Calculated properties

When Cu4 Si2 Y1 (space group Cmmm) is calculated with r²SCAN, the bulk modulus B$_0$ is 131 GPa. We ran r2SCAN+rVV10 on K2Ca(SeO3)2 (space group R-3m) and found that its bulk modulus B$_0$ is 48 GPa. We ran r²SCAN on Ca1 Pd5 (space group P6/mmm) and found that its bulk modulus B$_0$ is 129 GPa. We ran r2SCAN+U on Gd3MoO7 (space group P212121) and found that its bulk modulus B$_0$ is 125 GPa. We ran r²SCAN on AlS (space group P63/mmc) and found that its bulk modulus B$_0$ is 25 GPa. When In36 Os1 Se17 Te18 (space group P3m1) is calculated with r2SCAN+rVV10, the bulk modulus B$_0$ is 31 GPa. When La2Ag3Ga5 (space group P-4m2) is calculated with GGA-PBEsol, the bulk modulus B$_0$ is 86 GPa. When Ba3 Bi2 O8 (space group R$\bar{3}$m) is calculated with r²SCAN, the bulk modulus B$_0$ is 67 GPa. We ran r2SCAN+rVV10 on Ag2 Pt1 Tm3 (space group P$\bar{3}$m1) and found that its bulk modulus B$_0$ is 100 GPa. When Hf1 Se1 (space group P$\bar{6}$m2) is calculated with r²SCAN, the bulk modulus B$_0$ is 136 GPa. We ran r2SCAN+U on Fe1 Lu1 O4 Zn1 (space group R3m) and found that its bulk modulus B$_0$ is 170 GPa. We ran r2SCAN+rVV10 on ZnAl$_2$S$_4$ (zinc thioaluminate) (space group I$\bar{4}$) and found that its bulk modulus B$_0$ is 54 GPa.